Computed values

We ran DFT-r2SCAN on PaMo6S8 [R-3] and found that its E_form is -1.0 eV/atom. When CuHPO3·2H2O [#14] is calculated with r²SCAN+rVV10, the E_form is -1.2 eV/atom. When La2Y2S3 [#12] is calculated with r²SCAN+rVV10, the E_form is -2.0 eV/atom. We ran DFT-r2SCAN on Ti3FeRu2 [P4/mmm] and found that its E_form is -0.6 eV/atom. When RbK2CaI5 [Immm] is calculated with r²SCAN+rVV10, the E_form is -1.7 eV/atom. We ran DFT-r2SCAN on ordered Zr2In0.5Al0.5C [#187] and found that its E_form is -0.8 eV/atom. When SrCd2Br6·8H2O [#18] is calculated with r²SCAN+rVV10, the E_form is -1.2 eV/atom. When InGa2Bi2 [P4/mbm] is calculated with r²SCAN+rVV10, the E_form is 0.2 eV/atom. We ran DFT-r2SCAN on NbCo2B4 [Immm] and found that its E_form is -0.5 eV/atom. We ran DFT-r2SCAN on Cd3Sc2Ge3O12 garnet and found that its E_form is -2.2 eV/atom. We ran DFT-r2SCAN on V2Pd8Zn [#12] and found that its E_form is -0.3 eV/atom. We ran DFT-r2SCAN on Gd2OSe2 [#62] and found that its E_form is -2.7 eV/atom. When In(SeO4)F [#12] is calculated with DFT-r2SCAN, the E_form is -1.3 eV/atom. We ran DFT-r2SCAN on Sc2Mg5Zr [#139] and found that its E_form is 0.0 eV/atom. When Sr8CrRh3O16 [#121] is calculated with DFT-r2SCAN, the E_form is -2.4 eV/atom. When CuAu2PS4 [#1] is calculated with DFT-r2SCAN, the E_form is -0.2 eV/atom.